PbAc3Ga5O14 (P321) by r2SCAN -> mean net atomic charge of Pb from Bader analysis 2.16 e, mean net atomic charge of Ga from Bader analysis 1.91 e, mean net atomic charge of Ac from Bader analysis 2.36 e, mean net atomic charge of O from Bader analysis -1.34 e
CaCr2Al9 (#191) by r2SCAN -> principal component of the electric field gradient at the calcium site 3.50 ×10²¹ V/m², electric field gradient asymmetry η at the calcium nucleus 0.00, abs(C_Q) for Ca 3.45 MHz, highest ν_NQR(Ca) 0.740 MHz, principal component of the electric field gradient at the chromium site 1.19 ×10²¹ V/m², electric field gradient asymmetry η at the chromium nucleus 0.00
Ag3Au4Ga2 (C2/m) by r2SCAN -> Ag 4d PDOS at E_F (states/eV/Ag atom) 0.052, Au 5d PDOS at E_F (states/eV/Au atom) 0.080, Ga 4s PDOS at E_F (states/eV/Ga atom) 0.11, Ga 4p PDOS at E_F (states/eV/Ga atom) 0.42
PtZn2 (#71) by r2SCAN -> number of electrons in occupied 5d states per Pt atom 9.3, Pt 5d-band center vs. E_F (occupied states) -3.69 eV, number of electrons in occupied 3d states per Zn atom 10, Zn 3d-band center vs. E_F (occupied states) -7.77 eV